Compound & Symmetry & System & Method & Remark & Result \\
\hline
C$_{17}$H$_{16}$N$_4$ & Pc & - & r2SCAN+rVV10 shifted to the HSE06 gap & - & n(589 nm) 3.08 \\
GdAu2 & I4/mmm & 197Au Mössbauer spectrum & r²SCAN & - & QS(Au) -1.00 mm/s; electric field gradient V$_{zz}$ at Au -9.45 ×10²¹ V/m²; η$_Q$(Au) 0.08 \\
ScAuGe & Pnma & 197Au Mössbauer spectrum & r²SCAN & - & QS(Au) -0.95 mm/s; electric field gradient V$_{zz}$ at Au -8.59 ×10²¹ V/m²; η$_Q$(Au) 0.53 \\
Pd$_6$NiHf & P4/mmm & - & r2SCAN + SOC & - & anisotropy constant K -0.11 MJ/m³; magnetic anisotropy energy (MAE) -0.084 meV per magnetic atom \\
MnNi4Ga & C2/m & - & r2SCAN + SOC & - & anisotropy constant K 0.37 MJ/m³; magnetic anisotropy energy (MAE) 0.16 meV per magnetic atom \\
Sn$_4$Zn$_3$IrBa$_2$ & P$\bar{4}$m2 & 193Ir Mössbauer parameters & r²SCAN & - & QS(Ir) 0.03 mm/s \\
CoMgGe & P4/nmm & - & r2SCAN + SOC & - & anisotropy constant K -0.0092 MJ/m³; magnetic anisotropy energy (MAE) -0.0026 meV per magnetic atom \\
ThN(100) deposited on MgSc$_2$S$_4$(110) & - & - & r2SCAN+rVV10 & - & interface dipole barrier -1.43 eV \\
ZnAuBa$_2$Ge$_2$ & P$\bar{6}$m2 & - & r²SCAN & - & electric field gradient V$_{zz}$ at Au 33.0 ×10²¹ V/m²; η$_Q$(Au) 0.00 \\
ScZn3P3 & P63/mmc & - & r2SCAN + SOC & The undoped crystal's own electrons and holes change the coefficient by 10 μV/K or more up to 10¹⁹ per cm³ at 600 K and up to 10²⁰ at 900 K, and the second set's often at heavier doping and lower temperature too. Those values hang on the gap, and on giving electrons and holes the same relaxation time. r2SCAN usually makes a gap too narrow & intrinsic electrical conductivity in the c direction divided by the relaxation time at room temperature 0.0044 ×10¹⁸ per Ω m s \\
AuPd$_6$Mo & P4/mmm & 197Au Mössbauer parameters & r²SCAN & - & QS(Au) 0.57 mm/s; electric field gradient V$_{zz}$ at Au 5.40 ×10²¹ V/m²; η$_Q$(Au) 0.00 \\
monoclinic barium disilicate & - & temperature: 300 K & r²SCAN & - & 50% quantile of the κ$_L$-weighted phonon frequency distribution 109 cm-1 \\